Computed values

[DFT (r2SCAN)] tetragonal SrMg2InGe (I4mm, No. 107), (001)-oriented surface, terminated by Sr over Ge: WF = 2.03 eV